DFT results

Crystal; Space group; System; Functional; Result; measured
ZrO(NO2)2; Imm2; -; r²SCAN+rVV10; "calculated density 3.03 g cm⁻³; decomposition energy (negative if stable) 280 meV per atom; E_coh 5.01 eV/atom"; -
Mn2VTe5; C2/m; -; r²SCAN+rVV10; formation energy -0.46 eV/atom; -
SrLa3Ni2O8; Amm2; -; r²SCAN+U; atomic volume 13.2 A^3/atom; -
ReBe2; P6/mmm; -; r²SCAN; "calculated density 11.67 g cm⁻³; E_coh 5.21 eV/atom; total DOS at the Fermi energy 0.334 per eV per atom"; ReBe2 (P63/mmc): density = 11.632 g/cm³ (X-ray density)
CrTa18Nb4WS16; Pm; double counting: fixed, bands: pbesol, kelvin: 600; PBEsol+DMFT at 600 K with a fixed double counting; relative DMFT spectral weight of the magnetic ions at the poorer gap edge (taken as 0 for no gap or a gap set by a wide band) 0.00 %; -
Sr2AuGaS4; C2/c; spin polarization neglected; r²SCAN; computed minimum vertical gap between the valence and conduction bands 2.41 eV; -
Mn2GeTaSe6; P3; -; r²SCAN+rVV10; atomic volume 22.7 A^3/atom; -
Ag3W2O8; C2/m; -; HSE06; computed energy gap 1.69 eV; -
Fe11O16; P-4m2; -; r²SCAN+U; magnetization M 0.89 μB per atom; -
K3AgTe2; Ibam; -; r²SCAN; "calculated density 3.10 g cm⁻³; E_coh 2.59 eV/atom"; -
Ni2FeSbO6; R3; -; PBE0; computed energy gap 4.07 eV; -
RuSb2O6; P42/mnm; (211) facet; r²SCAN; electron work function 5.17 eV; -